| compound | symmetry | case | method | remark | result |
|---|---|---|---|---|---|
| Hf₃Zr₂S₉Se | P3m1 | P on the S site (site 7 of 9), site fraction 1/27 | PET-OMat-S (machine-learned potential) | doubtful: it includes the strain energy of another functional's geometry | energy of substitution 2.64 eV |
| WCo₃ | Pmmn | (100) surface plane, 4.0 Å slab | r²SCAN | - | average nearest-neighbor distance ⟨d_NN⟩ 2.405 Å; slab thickness d between the centres of the outermost atoms 2.090 Å; minimum atomic pair distance r_min 2.403 Å |
| Ti₃Pd₇ | C2/m | (100) surface plane, 13.7 Å slab | r2SCAN+SOC | - | work function Φ 3.56 eV |
| NbPtCu₄ | F4̄3m | neutral vacant Pt site, 24-atom simulation cell, with respect to the elemental phases | rev-vdW-DF2 | doubtful: it includes the strain energy of another functional's geometry | formation energy 3.47 eV |
| Zr₂TiSn₂Se₁₀ | P3m1 | - | MS1 | - | theoretical largest gap near E_F 0.427 eV; theoretical HOMO-LUMO energy gap ΔE_HL 0.427 eV |
| Al₆AsSb₅ | C2 | (100) surface plane, 19.3 Å slab | mBEEF | - | theoretical bandgap 1.07 eV |
| Sr₃Ca₅ | R3̄m | - | HSE06 | - | theoretical bandgap 0.00 eV |
| In₆P₂As₃Sb | Pmm2 | Ge on the As site (site 1 of 2), site fraction 1/6 | vdW-DF3-opt2 | - | theoretical HOMO-LUMO energy gap ΔE_HL 0.000 eV |
| Cr₃Fe | R3̄m | (0001) surface plane, 5.6 Å slab | PBEsol+DMFT | - | maximum long-time d-shell magnetic moment in the paramagnetic phase 2.365 μB; highest instantaneous on-site magnetic moment of the d electrons 3.094 μB |
| Sr₂CaO₃ | P3̄m1 | - | r²SCAN | - | formation enthalpy -3.03 eV/atom |
| Y3Ge2 | P4/mbm | (101) surface, 3.7 Å film | PBEsol | - | electronic density of states near the Fermi level (within about 0.2 eV) 1.279 states/eV per atom |
| BeHg₃S₄ | P1 | In on the Hg site (site 3 of 3), site fraction 1/12 | PBEsol | doubtful: it relaxed to a cell whose proportions differ from the given one's by over 8% | energy of substitution -0.40 eV |
| NaCl-type RaO | - | (110) surface plane, 22.1 Å slab | PBEsol | - | EA 1.27 eV |
| CsCuBr₃ | I4/mmm | (100) surface plane, 3.7 Å slab | r2SCAN+SOC | doubtful: it includes the strain energy of another functional's geometry | surface formation energy 0.19 J/m^2 |
| V3N2 | R-3c | neutral N vacancy, 40-atom cell, V-rich | r²SCAN | - | formation energy -0.31 eV |
| PbZrO₃ | Imma | Cu on the Pb site, site fraction 1/8 | BEEF-vdW | doubtful: it includes the strain energy of another functional's geometry | energy of substitution 3.51 eV |
| Sr₂Pd₃Au₃Ga₂ | C2/m | - | HSE06 | doubtful: it includes the strain energy of another functional's geometry | formation enthalpy -0.66 eV/atom |
| Sc4CNSe2 | P2/m | neutral Sc vacancy (next to 2 C and 1 N), 32-atom cell | HISS | - | electronic density of states near the Fermi level (within about 0.4 eV) 0.125 states/eV per atom |
| NaRuF6 | R-3 | Rh substituting for Ru, 1 in 4 | WC | doubtful | net spin magnetisation per cell 7.001 μB; highest spin magnetic moment among all atomic sites 1.984 μB |
| HfZrN₂ | P6̄m2 | (112̄0) surface plane, 6.3 Å slab | optB88-vdW | - | electronic density of states near the Fermi level (within about 0.2 eV) 0.521 states/eV per atom |
| GaCl | C2/m | sheet, 3 layers | rVV10 | doubtful: the gap is so narrow that the bands may be inverted | CBM effective mass 0.03 m_0 |
| Hf₃TiO₈ | Pm | La on the Hf site (site 3 of 3), site fraction 1/12 | HSE06 | - | theoretical largest gap near E_F 2.290 eV; theoretical HOMO-LUMO energy gap ΔE_HL 2.012 eV; net spin magnetisation per cell 1 μB; highest spin magnetic moment among all atomic sites 0.552 μB |
| MgPd₉Cu₂ | P4/mmm | neutral vacant Pd site (site 4 of 4), 48-atom simulation cell, with respect to the elemental phases | optPBE-vdW | doubtful: it includes the strain energy of another functional's geometry | formation energy 1.04 eV |
| TaO | Pm3̄m | (110) surface plane, 15.8 Å slab | LDA | - | work function Φ 3.77 eV |